Calculated properties

(101) face of low-cristobalite SiO₂ carrying 4.9 F atoms per nm², one impact of a neutral 25 eV Ar atom, normal incidence, aimed 0.1 Å from the highest Si atom, on a line passing 0.72 Å from an F 1.3 Å above the top and 0.10 Å from an Si 0.1 Å below the top, slab at 0 K, at the moment of greatest force on the projectile
functional: r2SCAN molecular dynamics
remark: one trajectory, not a mean
force on the projectile: 25.8 eV/Å
distance from the projectile to the nearest F atom: 1.62 Å
depth of the projectile (below the host's highest atom, negative above it): -2.48 Å
kinetic energy of the projectile: 13.16 eV